First-principles data

We ran r2SCAN meta-GGA on the Mn-Rh-In compound MnRh₃In₂ (P3̄m1, no. 164) and found that its EFG Vzz (Mn) is 0.11 ×10²¹ V/m², its electric field gradient asymmetry η at the manganese nucleus is 0.00, its unsigned quadrupole coupling constant (QCC) of Mn is 0.860 MHz, its highest Mn NQR frequency is 0.258 MHz, its EFG Vzz (In) is 0.79 ×10²¹ V/m² and its electric field gradient asymmetry η at the indium nucleus is 0.00. When Ta5NbMo6 (Immm) is calculated with r2SCAN meta-GGA, the Ta 5d partial density of states at the Fermi level per eV per Ta atom is 0.36, the Nb 4d partial density of states at the Fermi level per eV per Nb atom is 0.36 and the Mo 4d partial density of states at the Fermi level per eV per Mo atom is 0.57. When the Zn-In-Sn compound ZnIn₂Sn (P4/mmm, no. 123) is calculated with r2SCAN meta-GGA, the absorption cross section per unit volume of a small sphere in water from 400 to 700 nm is 3.0 μm²/μm³ and the absorption cross section per unit volume of a small sphere in water from 700 to 1350 nm is 0.79 μm²/μm³. We ran r2SCAN+rVV10 on Zr2BrCl5 (Amm2) and found that its E_f is -2.02 eV atom⁻¹.